NiGeIrO6 in P-31c / r2SCAN+U / 3d-projected electron count per Ni site in the occupied bands: 8.1 / centre of gravity of the occupied Ni 3d states with respect to the top of the valence band: -3.14 eV / 4s-projected electron count per Ge site in the occupied bands: 0.6 / centre of gravity of the occupied Ge 4s states with respect to the top of the valence band: -7.94 eV / 4p-projected electron count per Ge site in the occupied bands: 0.8 / centre of gravity of the occupied Ge 4p states with respect to the top of the valence band: -5.57 eV
La2NiAl in R3m / r²SCAN / 5d-projected electron count per La site in the occupied bands: 2.5 / occupied La 5d band center relative to the Fermi level: -1.64 eV / 4f-projected electron count per La site in the occupied bands: 0.2 / occupied La 4f band center relative to the Fermi level: -1.16 eV / 3d-projected electron count per Ni site in the occupied bands: 8.8 / occupied Ni 3d band center relative to the Fermi level: -1.84 eV
γ-brass Co2Zn11 / r²SCAN / 3d-projected electron count per Co site in the occupied bands: 8.2 / occupied Co 3d band center relative to the Fermi level: -1.63 eV / 3d-projected electron count per Zn site in the occupied bands: 10 / occupied Zn 3d band center relative to the Fermi level: -7.74 eV
TlAc2InO6 in P21/c / r²SCAN / 5p-projected electron count per In site in the occupied bands: 0.7 / centre of gravity of the occupied In 5p states with respect to the top of the valence band: -2.72 eV / 6d-projected electron count per Ac site in the occupied bands: 1.1 / centre of gravity of the occupied Ac 6d states with respect to the top of the valence band: -2.30 eV / 5f-projected electron count per Ac site in the occupied bands: 0.4 / centre of gravity of the occupied Ac 5f states with respect to the top of the valence band: -2.04 eV